Simulation summary

formula  space group  case  method  remark  result
MnCoSe  F-43m  -  DFT-PBE  -  electronic density of states near the Fermi level (within about 0.2 eV) 0.610 states/eV per atom; ⟨vF⟩ 2.711 10⁵ m/s; degree of spin polarisation around EF 96.95 %; maximum site-projected spin moment 3.384 μB
HfTi2NiSi4  Pm  -3% biaxial strain in the (010) plane  DFT-PBE  -  electronic density of states near the Fermi level (within about 0.2 eV) 0.506 states/eV per atom
BaTi3O6  R32  -  DFT-PBEsol  -  electronic density of states near the Fermi level (within about 0.2 eV) 0.564 states/eV per atom; degree of spin polarisation around EF 88.32 %; maximum site-projected spin moment 0.679 μB
WReS2Se2  P3m1  -  rev-vdW-DF2  -  electronic density of states near the Fermi level (within about 0.2 eV) 0.497 states/eV per atom
Ru3Si  Fm-3m  -  DFT-PBE  -  electronic density of states near the Fermi level (within about 0.2 eV) 1.314 states/eV per atom; ⟨vF⟩ 2.377 10⁵ m/s; degree of spin polarisation around EF 9.34 %; maximum site-projected spin moment 1.054 μB
TaW6  Fmmm  -  DFT-PBEsol  -  electronic density of states near the Fermi level (within about 0.2 eV) 0.385 states/eV per atom
Pt2Ni3Ge2Si3  P3m1  at 3 GPa  SCAN  -  electronic density of states near the Fermi level (within about 0.2 eV) 0.425 states/eV per atom
B2 ScAl  Pm-3m  -1.5% biaxial strain in the (001) plane  optB88-vdW  -  electronic density of states near the Fermi level (within about 0.2 eV) 0.428 states/eV per atom; ⟨vF⟩ 4.292 10⁵ m/s; strain energy 1.125 meV per atom; mean biaxial stress (tension positive) -0.608 GPa
RuCoNiGe6  P3m1  on the lattice of RuCoNiSi6  DFT-PBEsol  -  electronic density of states near the Fermi level (within about 0.2 eV) 0.343 states/eV per atom
TaMoS3Te  P3m1  -  PBE+D3(BJ)  -  electronic density of states near the Fermi level (within about 0.2 eV) 0.430 states/eV per atom
VSnS3Se  P3m1  +1.2% shear strain between [11-20] and [1-100]  PBE+D3(BJ)  doubtful: the average over energy may be far from the value at the Fermi level itself, and can even change the other way  electronic density of states near the Fermi level (within about 0.2 eV) 0.259 states/eV per atom
IrPdGe  P4/nmm  -  DFT-PBE  -  electronic density of states near the Fermi level (within about 0.2 eV) 0.672 states/eV per atom